In2SbGaAlAs5 in Cm (+3% uniaxial strain along [001]) was studied in SevenNet-0 (machine-learned potential) (remark: without LO-TO splitting), where its highest Γ-point phonon frequency equals 292 cm-1. Within DFT-PBEsol, K$_{2}$Be$_{2}$PAs in P$\bar{6}$m2 (remark: without LO-TO splitting) is found to have a highest Γ-point phonon frequency of 587 cm-1. Within DFT-PBEsol, CsSn$_{2}$F$_{5}$ in I4/mmm (remark: without LO-TO splitting) is found to have a highest Γ-point phonon frequency of 243 cm-1. magnesium selenide (MgSe) in P4$_{2}$/mnm was studied in GAM (remark: without LO-TO splitting), where its highest Γ-point phonon frequency equals 320 cm-1.